Computed values

r2SCAN+DMFT at 600 K, paramagnetic predicts that TiRu<sub>3</sub>O<sub>8</sub> (No. 71) has a largest instantaneous local magnetic moment along one axis from DMFT of 1.90 μB, a largest screened local moment along one axis from paramagnetic DMFT of 1.10 μB and a paramagnetic DMFT band gap of 0.0 eV.
PBEsol+DMFT at 600 K, paramagnetic predicts that Cu2SiO4 (Fddd) has a largest instantaneous local magnetic moment along one axis from DMFT of 0.95 μB and a largest screened local moment along one axis from paramagnetic DMFT of 0.90 μB.
PBEsol+DMFT at 600 K, paramagnetic gives MnSi<sub>2</sub>B<sub>2</sub>O<sub>8</sub> (No. 2) a largest instantaneous local magnetic moment along one axis from DMFT of 4.89 μB, a largest screened local moment along one axis from paramagnetic DMFT of 4.88 μB and a PM-phase electronic gap within DMFT of 6.1 eV.
PBEsol+DMFT at 600 K, paramagnetic predicts that HfV<sub>4</sub>O<sub>6</sub> (No. 162) has a largest instantaneous local magnetic moment along one axis from DMFT of 2.93 μB, a largest screened local moment along one axis from paramagnetic DMFT of 2.83 μB and a PM-phase electronic gap within DMFT of 1.1 eV.